Simulation summary

crystal, space group, system, method, result
AuAsZr2O6, P4/mmm, -, MACE-MPA-0 (machine-learned potential), mean atomic volume 13.7 A^3/atom
TiSiC2, #156, same cell size and shape as HfSiC2, PBE, lowest zone-center optical phonon frequency (negative if imaginary) 106.5 1/cm
ordered Mg0.2Cd0.8S0.6Se0.4, #8, same cell size and shape as MgPb4S3Se2, PBE, computed minimum vertical band gap 1.025 eV
Sr2HfNbO6, #123, -, PBE, mean atomic volume 13.8 A^3/atom